Calculated properties

Task: estimate the RPBE on rescaled r2SCAN geometries (VASP) result for substitutional Al on the Ru site at the (111) intrinsic stacking fault in Ru (No. 225) (remark: not checked against measurements; the reference site may not be converged).
Answer: segregation energy (on the site nearest the fault plane, negative if bound) 0.294 eV and segregation energy (on the lowest site near the fault, negative if bound) -0.076 eV

Task: estimate the HSE06 on r2SCAN geometries (VASP) result for one N atom replacing one Si atom at the (3,1)-type single Shockley SF on (0001) in SiC (No. 186) (4H polytype, Zhdanov numbers counted towards the Si face, charge +1) (remark: not checked against measurements; uncertain by about 0.005 eV from the potential step across the fault).
Answer: segregation energy (on the site nearest the fault plane, negative if bound, from the bulk's cubic site, from the side of the polar fault on which the guest's energy is lower) 0.074 eV and segregation energy (on the lowest site near the fault, negative if bound, from the bulk's cubic site, from the side of the polar fault on which the guest's energy is lower) -0.013 eV

Q: What does RPBE on rescaled rev-vdW-DF2 geometries give for the NiSi(111) slab with one As atom substituted at the Ni site 0.5 Å below its Ni/Si-terminated surface (axes b < a < c, As relaxes off the site) (remark: the same calculation in rev-vdW-DF2 missed its lab check on pure metals; reference state: metastable, as a structure with a displaced host atom lies over 1 eV lower)?
A: The segregation energy (from the like site 4.0 Å deep, negative if this site is favored) is -2.50 eV.

Task: estimate the rev-vdW-DF2 result for Sb in place of one Si atom 2.7 Å below the Si-terminated IrSi(011) surface (axes b < a < c) (remark: this method missed its lab check on pure metals; reference state: a whole plane shifted sideways, so it may depend on the slab's size).
Answer: segregation energy (from the like site 4.5 Å deep, negative if this site is favored) 0.14 eV

Q: What does HSE06 on r2SCAN geometries give for Se_O at the (0001) I1 stacking fault in ZnO (No. 186) (charge 0) (remark: not checked against measurements)?
A: The segregation energy (on the site nearest the fault plane, negative if bound) is -0.075 eV and the segregation energy (on the lowest site near the fault, negative if bound) is -0.072 eV.

Q: What does PBEsol on rescaled r2SCAN geometries (VASP) give for Ag solute atom at an Au lattice site, coherent TB on (111), in Au (No. 225) (remark: not checked against measurements)?
A: The segregation energy (on the site nearest the fault plane, negative if bound) is 0.002 eV and the segregation energy (on the lowest site near the fault, negative if bound) is 0.000 eV.

Q: What does rev-vdW-DF2 give for substitutional B on the Ni site 0.7 Å below the Ni-terminated δ-Ni2Si(100) surface (axes b < a < c) (remark: this method missed its lab check on pure metals)?
A: The segregation energy (from the like site 3.8 Å deep, negative if this site is favored) is -0.10 eV.

Q: What does PBEsol on r2SCAN geometries give for In substituting for Zr at the I2 intrinsic stacking fault on (0001) in Zr (No. 194) (remark: not checked against measurements)?
A: The segregation energy (on the site nearest the fault plane, negative if bound) is -0.168 eV.

Q: What does BEEF-vdW on rescaled rev-vdW-DF2 geometries give for a single Ge-for-Al substitution in the terminating Al plane of NiAl(100) (remark: the same calculation in rev-vdW-DF2 missed its lab check on pure metals)?
A: The segregation energy (from the like site 5.7 Å deep, negative if this site is favored) is -1.12 eV.

Task: estimate the DFT (r2SCAN) result for substitutional Be on the Ir site at the (111) intrinsic stacking fault in Ir (No. 225) (remark: not checked against measurements).
Answer: segregation energy (on the site nearest the fault plane, negative if bound) -0.342 eV

Q: What does RPBE on r2SCAN geometries give for Y on Cu's site at the intrinsic stacking fault on (111) in Cu (Fm-3m) (remark: not checked against measurements)?
A: The segregation energy (on the site nearest the fault plane, negative if bound) is -0.070 eV.

Task: estimate the HSE06 on r2SCAN geometries result for In substituting for Ga at an extrinsic stacking fault (ESF) on (0001) in GaN (No. 186) (charge 0) (remark: not checked against measurements).
Answer: segregation energy (on the site nearest the fault plane, negative if bound) 0.001 eV and segregation energy (on the lowest site near the fault, negative if bound) -0.006 eV